Simulation summary

Q: What does r2SCAN give for Mg2Zn2S2TeSe (Pm)?
A: The E_form is -1.09 eV atom⁻¹.

Task: estimate the SCAN+rVV10 result for cubic Co₇Ge (Fm3̄m, No. 225) (remark: doubtful: it includes the strain energy of another functional's geometry).
Answer: E_form -0.08 eV atom⁻¹

Q: What does MACE-MPA-0 (machine-learned potential) give for rhombohedral MgSmPd₄In₂ (R3̄m, No. 166)?
A: The E_form is -0.70 eV atom⁻¹.

Q: What does LDA give for Li3Ge (Fm-3m)?
A: The E_form is -0.37 eV atom⁻¹.

Q: What does PBEsol give for In3GaTe2S2 (F222)?
A: The E_form is -0.27 eV atom⁻¹.

Task: estimate the r2SCAN result for hexagonal LaLi₃Al₂ (P6/mmm, No. 191).
Answer: E_form -0.11 eV atom⁻¹

Q: What does RPA@r2SCAN give for trigonal LaAlWO₆ (P312, No. 149)?
A: The E_form is -3.01 eV atom⁻¹.

Task: estimate the RPA@r2SCAN result for TeSe2 (P-3m1).
Answer: E_form 0.06 eV atom⁻¹

Task: estimate the PBEsol result for rhombohedral Mg₂YAsO₆ (R3, No. 146) (R3-type order, 23% pairs of dissimilar atoms).
Answer: E_form -2.52 eV atom⁻¹

Q: What does HSE06+D3(BJ) give for tetragonal Nb₅S₂ (I4/mmm, No. 139)?
A: The E_form is -0.77 eV atom⁻¹.

Task: estimate the HSE06+D3(BJ) result for monoclinic CCl₂OS (P2₁/c, No. 14).
Answer: E_form -0.50 eV atom⁻¹

Task: estimate the r2SCAN result for orthorhombic ordered ScNi₂Si₀.₅Ge₀.₅C (Amm2, No. 38).
Answer: E_form -0.48 eV atom⁻¹

Q: What does PBEsol give for orthorhombic Pb₄N₂Se (Cmcm, No. 63)?
A: The E_form is 0.28 eV atom⁻¹.

Q: What does r2SCAN give for tetragonal LaCoPbN (P4/nmm, No. 129)?
A: The E_form is -0.41 eV atom⁻¹.

Q: What does r2SCAN+rVV10 give for trigonal Hf₃SnSe₇Te (P3m1, No. 156)?
A: The E_form is -1.22 eV atom⁻¹.

Task: estimate the HSE06 result for tetragonal HfZrAg (I4mm, No. 107) (remark: doubtful: it includes the strain energy of another functional's geometry).
Answer: E_form -0.11 eV atom⁻¹

Task: estimate the BEEF-vdW result for SrCd2YTe4 (P2/m).
Answer: E_form -0.90 eV atom⁻¹

Task: estimate the WC result for Na2AgCoCl6 (P-3m1) (remark: doubtful: it includes the strain energy of another functional's geometry).
Answer: E_form -1.03 eV atom⁻¹

Task: estimate the r2SCAN result for trigonal Ti₅Cu₃Ga₂ (P3m1, No. 156).
Answer: E_form -0.03 eV atom⁻¹

Task: estimate the PBEsol result for orthorhombic Cd₂PtSn (Cmc2₁, No. 36).
Answer: E_form -0.28 eV atom⁻¹

Task: estimate the MACE-MPA-0 (machine-learned potential) result for trigonal YLuAl₂O₆ (P3̄m1, No. 164).
Answer: E_form -3.43 eV atom⁻¹

Q: What does PET-OMat-S (machine-learned potential) give for hexagonal MoRh₃Co₂ (P6̄m2, No. 187)?
A: The E_form is 0.00 eV atom⁻¹.

Task: estimate the PBEsol result for rhombohedral NaLi₂CrF₆ (R3̄, No. 148).
Answer: E_form -2.82 eV atom⁻¹

Task: estimate the r2SCAN+SOC result for orthorhombic Ag₂Sn (Cmcm, No. 63).
Answer: E_form 0.08 eV atom⁻¹